crystal	functional	favored charge state with the Fermi energy at the gap centre [e]	highest thermodynamically stable charge state [e]	lower end of the range of stable charges [e]
Zn on Ga's site in free-standing monolayer GaS	dielectric-dependent range-separated hybrid r2SCAN	-1	1	-1